First-principles data

Task: estimate the HISS result for the (110) surface of MgFeRhPt (space group F-43m) (4.3 Å film) (remark: doubtful: the cells may be in different spin or electronic states, so their differences needn't come from the stated change).
Answer: near-Fermi-level density of states (DOS, window half-width ≈ 0.2 eV) 0.267 states/eV per atom, spin polarisation in the vicinity of the Fermi level -28.58 % and highest spin magnetic moment among all atomic sites 3.649 μ_B

Task: estimate the DFT (PBEsol) result for the (100) surface of LaFeSi2 (space group Cmcm) (6.2 Å film).
Answer: near-Fermi-level density of states (DOS, window half-width ≈ 0.2 eV) 0.689 states/eV per atom, spin polarisation in the vicinity of the Fermi level -12.55 % and highest spin magnetic moment among all atomic sites 1.734 μ_B

Q: What does r2SCAN meta-GGA give for Sc2PBi (space group R-3m, No. 166)?
A: The near-Fermi-level density of states (DOS, window half-width ≈ 0.2 eV) is 0.291 states/eV per atom and the avg. Fermi velocity v_F is 5.299 10⁵ m/s.

Task: estimate the HISS result for the (0001) surface of Mg2In7 (space group P-31m) (21.9 Å film) (remark: doubtful: the k-mesh, or the interpolation on it, may be too coarse).
Answer: near-Fermi-level density of states (DOS, window half-width ≈ 0.2 eV) 0.296 states/eV per atom

Task: estimate the DFT-LDA result for the (100) surface of NbCrTe5 (space group P21/m) (8.8 Å film).
Answer: near-Fermi-level density of states (DOS, window half-width ≈ 0.2 eV) 0.751 states/eV per atom, spin polarisation in the vicinity of the Fermi level 33.81 % and highest spin magnetic moment among all atomic sites 2.016 μ_B

Task: estimate the r2SCAN-L result for BaAu2GaSi (space group P4/nmm, No. 129).
Answer: near-Fermi-level density of states (DOS, window half-width ≈ 0.2 eV) 0.452 states/eV per atom

Q: What does DFT (PBEsol) give for the (110) Sc2W2C3 surface (space group C2/m, No. 12) (9.1 Å film)?
A: The near-Fermi-level density of states (DOS, window half-width ≈ 0.2 eV) is 0.595 states/eV per atom.

Task: estimate the HSE06 hybrid DFT result for the (001) SrCa2Ir surface (space group Cmcm, No. 63) (4.6 Å film).
Answer: near-Fermi-level density of states (DOS, window half-width ≈ 0.2 eV) 0.483 states/eV per atom